Simulation summary

RuGaO₃ (R-3)
functional: PBEsol+DMFT
max. long-lived d moment (PM state): 0.652 Bohr magnetons
max. d-shell μ_inst: 1.390 Bohr magnetons
quasiparticle mass renormalization: 2.042

Mg3MnO4 (Pmmm), +1.6% biaxial strain in the (010) plane, other dimensions held
functional: PBEsol+DMFT
max. long-lived d moment (PM state): 4.836 Bohr magnetons
max. d-shell μ_inst: 4.852 Bohr magnetons

MoCrPt₆ (P4/mmm), +3% equibiaxial strain in (100)
functional: PBEsol+DMFT
max. long-lived d moment (PM state): 4.023 Bohr magnetons
max. d-shell μ_inst: 4.160 Bohr magnetons

VCrMnGe (F-43m), -1.2% axial strain in the [110] direction
functional: PBEsol+DMFT
max. long-lived d moment (PM state): 0.700 Bohr magnetons
max. d-shell μ_inst: 2.072 Bohr magnetons
quasiparticle mass renormalization: 1.698

MoMnFeAl (F-43m)
functional: PBEsol+DMFT
max. long-lived d moment (PM state): 0.133 Bohr magnetons
max. d-shell μ_inst: 1.855 Bohr magnetons
quasiparticle mass renormalization: 1.286

MgFePdPt (Pmma), Pmma-ordered, unlike-pair fraction 100%
functional: PBEsol+DMFT
max. long-lived d moment (PM state): 2.840 Bohr magnetons
max. d-shell μ_inst: 2.951 Bohr magnetons

chromium nitride (I4/mmm), -2% axial strain in the [100] direction
functional: PBEsol+DMFT
max. long-lived d moment (PM state): 2.651 Bohr magnetons
max. d-shell μ_inst: 2.904 Bohr magnetons

Fe₃Ni (Immm), under 8 GPa
functional: PBEsol+DMFT
max. long-lived d moment (PM state): 1.767 Bohr magnetons
max. d-shell μ_inst: 2.335 Bohr magnetons

VCrFe₄Pt₁₈ (I4/mmm)
functional: PBEsol+DMFT
remark: not the ground state
max. long-lived d moment (PM state): 3.523 Bohr magnetons
max. d-shell μ_inst: 3.760 Bohr magnetons

Fe₃Co₃Pd₂ (P4mm)
functional: PBEsol+DMFT
max. long-lived d moment (PM state): 2.613 Bohr magnetons
max. d-shell μ_inst: 2.820 Bohr magnetons

TaMoNiAl₉ (R3), under 20 GPa
functional: PBEsol+DMFT
max. long-lived d moment (PM state): 0.070 Bohr magnetons
max. d-shell μ_inst: 1.686 Bohr magnetons
quasiparticle mass renormalization: 1.061

FeMnO₃ (P2₁/m)
functional: PBEsol+DMFT
max. long-lived d moment (PM state): 3.785 Bohr magnetons
max. d-shell μ_inst: 3.815 Bohr magnetons